DFT results

compound & symmetry & functional & average volume per atom [Å3/atom] \\
\hline
Nb$_{2}$Ru$_{5}$Al & Pmmm & PBEsol & 14.4 \\
In$_{3}$AlNAs$_{3}$ & P3m1 & PET-OMat-S (machine-learned potential) & 24.4 \\